We ran harmonic transition-state theory on rev-vdW-DF2 on CH3CH2I* dissociation to CH2CH2I* + H* on CH3/Ru(0001) with 5.9 CH3 species/nm² (in-plane cell area 1.02 nm²) (remark: this method missed its lab check on clean surfaces' barriers; any barrier to entering the layer is left out; the saddle is mainly another motion than the bond's breaking; further bonds break past the saddle) and found that its log10 of the reactive sticking probability at 300 °C, assuming no blocking by the layer is 0.0.
When the reactant complex of the gas-phase protolysis Cu(Me-amd) + HI → CuI + HMe-amd (singlet; HMe-amd: N,N'-dimethylacetamidine, Me-amd: N,N'-dimethylacetamidinate) is calculated with r2SCAN-D4//ωB97X-D3(BJ) (remark: not checked against measurements), the H(298 K) − ΣH(free reactants, 298 K) is -150.2 kJ mol⁻¹.
We ran r2SCAN+rVV10 on the reaction [S]* + Ru(EtCp)2 → EtCp* + [S]Ru(EtCp)* (Ru(EtCp)2 = bis(ethylcyclopentadienyl)ruthenium) at a full inhibitor layer of butanethiol (bound by BuSH → C4H9* + S* + ½ H2; 2.7 per nm²) on bare W(110) surface (A = 1.48 nm² per cell) (remark: an unconfirmed saddle) and found that its reacting Ru···S separation at the transition state is 2.30 Å, its smallest of 5 reacting Ru–C interatomic distances at the saddle point is 3.21 Å, its d(Ru–C)_TS, longest of 5 reacting pairs is 5.00 Å and its reacting C···W separation at the transition state is 3.73 Å.
When the Cu_Hf defect in m-HfO2 (net spin moment: 2 μB for charge +1, 1 μB for charge 0) is calculated with DD-r2SCAN (remark: the same atoms are lower as another defect; the spin is unsure; such values missed their lab check), the energy of the effective phonon mode at charge +1, 1D configuration coordinate for the +1/0 transition is 24 meV, the reorganisation energy λ for q = 0, starting at the q = +1 equilibrium geometry is 1.11 eV, the Huang–Rhys factor in charge state 0, starting from the geometry of charge state +1 is 33, the energy of the effective phonon mode at charge 0, 1D configuration coordinate for the +1/0 transition is 28 meV and the 0 K emission peak width (FWHM) for capture of a CBM electron by the +1 charge state is 0.48 eV.
When BHOC(CH3)(CHC(CH3)(O))/Mo(110) is calculated with r2SCAN+rVV10//rev-vdW-DF2 (remark: the same calculation in rev-vdW-DF2 missed its lab check), the E_f (vs. BH3(g), H2O(g), CH4(g), H2(g)) is 1.14 eV.
When an isolated pair of neutral C and Sb atoms (lowest electronic state found, head-on collision, by centre-of-mass energy) is calculated with scalar-relativistic LDA (remark: not checked against measurements), the apsis of the collision at 1 eV is 1.442 Å, the apsis of the collision at 3 eV is 1.396 Å, the apsis of the collision at 10 eV is 1.285 Å, the apsis of the collision at 30 eV is 1.112 Å, the apsis of the collision at 100 eV is 0.861 Å and the apsis of the collision at 300 eV is 0.639 Å.
When a metal–ferroelectric–metal stack (P4mm KNbO3 (001) film, TiC (001) electrodes, short-circuited) (16 cation planes thick, ending in NbO2 below and KO above, rock-salt TiC strained to fit the film, abrupt single-domain model, at the bottom electrode) is calculated with TASK on r2SCAN+rVV10 geometries (remark: the same calculation in r2SCAN+rVV10 missed its lab check; the electrode is strained by up to 8.1%; sensitive to the k-mesh; carriers spilled into the film in r2SCAN+rVV10, so barriers and fields reflect a pinned band edge, not the interface; includes any change in the interface's bonding), the electron barrier change ΔΦn upon polarization switching (away from the electrode minus toward it) is 0.72 eV.
When Mn on Co's site in fluorite-type CoSi2 (Fm-3m) is calculated with r2SCAN (remark: not checked against measurements), the relaxation volume ΔV_rel is 4.6 Å3, the local magnetic moment on the solute atom is 1.8 μB, the defect-induced change in total magnetic moment is 2.1 μB, the slope of the defect formation energy versus biaxial strain in the (001) plane (tensile positive) is -45 meV/% and the strain derivative of the defect formation energy under uniaxial tension along [100] is -14 meV/%.